First-principles data

Task: estimate the HSE06 hybrid DFT result for an As vacancy with added 2 F near the interface of Al2O3 on As-terminated GaAs(001) (0.7 Å into the GaAs from interface 1, the upper As-terminated (001) face of GaAs against Al2O3) (remark: one site in one model; includes a wider rearrangement of the stack; the defect moves or rebonds away from this site; not checked against measurements).
Answer: binding energy (positive if bound) relative to 2 separate atoms of interstitial F 8.9 Å into the GaAs (Fermi level at mid-gap of GaAs) 6.36 eV and binding energy (positive if bound) relative to 2 separate atoms of interstitial F 8.9 Å into the GaAs (Fermi level at the CBM of GaAs) 4.50 eV